Task: estimate the vdW-DF-cx result for WIrO₄ (I4₁md, tetragonal) ([100] axis strained uniaxially by +0.8%).
Answer: density of states within about 0.4 eV of the Fermi level 0.477 states/eV per atom

Q: What does HSE12 give for Ga₅NiCoLa (C2, monoclinic)?
A: The density of states within about 0.4 eV of the Fermi level is 0.271 states/eV per atom.

Q: What does r²SCAN give for FeLuNO (P4/mmm, tetragonal) (+−+− spin arrangement)?
A: The density of states within about 0.4 eV of the Fermi level is 0.477 states/eV per atom, the largest spin moment on one atom is 3.413 μB and the energy relative to the parallel start is 138.6 meV per Fe atom.

Q: What does PBEsol give for Co₉CrSc₂ (P4/mmm, tetragonal) (remark: doubtful)?
A: The density of states within about 0.4 eV of the Fermi level is 1.308 states/eV per atom, the spin polarisation near the Fermi level is -54.30 % and the largest spin moment on one atom is 1.294 μB.

Q: What does PBEsol+U give for Ba3SrTi4O10 (I4/mmm)?
A: The density of states within about 0.4 eV of the Fermi level is 0.367 states/eV per atom, the spin polarisation near the Fermi level is 3.31 % and the largest spin moment on one atom is 0.177 μB.

Q: What does r²SCAN give for VLaSrO₄ (Cmcm, orthorhombic)?
A: The density of states within about 0.4 eV of the Fermi level is 0.236 states/eV per atom, the spin polarisation near the Fermi level is 98.48 %, the largest spin moment on one atom is 1.530 μB and the energy relative to the I4mm order is 4.528 meV/atom.

Q: What does r2SCAN-L give for Sn₂MoHfS₈ (C2/m, monoclinic) (biaxially strained by +1.6% in the (001) plane, cell otherwise fixed)?
A: The density of states within about 0.4 eV of the Fermi level is 0.461 states/eV per atom.

Task: estimate the r2SCAN-L result for VNiO₄ (P2/c, monoclinic).
Answer: density of states within about 0.4 eV of the Fermi level 0.330 states/eV per atom, spin polarisation near the Fermi level 74.79 % and largest spin moment on one atom 0.807 μB

Task: estimate the r²SCAN result for AgCo₂Nb (P4/mmm, tetragonal) (ordered P4/mmm structure with 33% unlike-atom pairs).
Answer: density of states within about 0.4 eV of the Fermi level 0.600 states/eV per atom and energy relative to the Fm-3m order -45.74 meV/atom

Task: estimate the LDA result for AlW₂TiC₂ (P6₃/mmc, hexagonal).
Answer: density of states within about 0.4 eV of the Fermi level 0.407 states/eV per atom

Task: estimate the HSE06 result for Ag₁₂NbZrSb₂ (I4/mmm, tetragonal) (same cell size and shape as ZrNbPd₁₂Sb₂).
Answer: density of states within about 0.4 eV of the Fermi level 0.429 states/eV per atom

Task: estimate the LDA result for NiPt₅Sb (P4/mmm, tetragonal).
Answer: density of states within about 0.4 eV of the Fermi level 1.075 states/eV per atom and largest spin moment on one atom 0.604 μB

Q: What does PBEsol give for MnCuSrGe₂ (C2, monoclinic) (remark: not the ground state)?
A: The density of states within about 0.4 eV of the Fermi level is 0.578 states/eV per atom, the spin polarisation near the Fermi level is -11.82 %, the largest spin moment on one atom is 2.860 μB and the energy relative to the I-4m2 order is 11.14 meV/atom.

Task: estimate the rVV10 result for ReMo₄S₉Te (Cm, monoclinic).
Answer: density of states within about 0.4 eV of the Fermi level 0.495 states/eV per atom, spin polarisation near the Fermi level 4.72 % and largest spin moment on one atom 0.288 μB

Task: estimate the BEEF-vdW result for Y2ScZn6Al6 (Fmmm) (+1.2% uniaxial strain along [001]).
Answer: density of states within about 0.4 eV of the Fermi level 0.293 states/eV per atom

Q: What does r²SCAN give for InB6N4Sb3 (Imm2)?
A: The density of states within about 0.4 eV of the Fermi level is 0.130 states/eV per atom.

Q: What does TM give for Y5Ti3N8 (R-3m)?
A: The density of states within about 0.4 eV of the Fermi level is 0.277 states/eV per atom.

Q: What does PBEsol give for Mo₂CrNbC₂N₂ (P3̄m1, trigonal) ([112̄0] axis strained uniaxially by +1.5%)?
A: The density of states within about 0.4 eV of the Fermi level is 0.410 states/eV per atom, the energy relative to the unstrained cell is 3.241 meV/atom and the uniaxial stress, positive in tension is 7.135 GPa.

Task: estimate the MGGAC result for Al₃Ti₆C₂N (P6₃22, hexagonal).
Answer: density of states within about 0.4 eV of the Fermi level 0.382 states/eV per atom

Q: What does HSE06 give for Pd2AgCu3 (P4/mmm)?
A: The density of states within about 0.4 eV of the Fermi level is 0.178 states/eV per atom.

Q: What does BEEF-vdW give for Ti4ZnRh (P4/nmm) (at 4 GPa)?
A: The density of states within about 0.4 eV of the Fermi level is 0.744 states/eV per atom.

Q: What does PBEsol give for Sn₃In₃Ni₄ (P2/c, monoclinic)?
A: The density of states within about 0.4 eV of the Fermi level is 0.411 states/eV per atom.

Q: What does r2SCAN+SOC give for GaAl₂Zn₃Au₃Zr₃ (P1̄, triclinic) (same cell size and shape as Ti₃Au₃Zn₃Al₂Ga)?
A: The density of states within about 0.4 eV of the Fermi level is 0.412 states/eV per atom.

Task: estimate the r²SCAN result for Zn₅MnZrHf₅ (Imm2, orthorhombic).
Answer: density of states within about 0.4 eV of the Fermi level 0.444 states/eV per atom